Σ77 (645)[11-2] symmetric tilt grain boundary in fcc Cu
functional: DFT (PBEsol)
remark: not checked against measurements
work of separation: 2.78 J/m2

gallium antimonide-I, B_Ga center, zero net charge
functional: HSE06 (partly with r²SCAN force constants) + T-matrix
remark: not checked against measurements
phonon frequency at the scattering resonance: 2.9 THz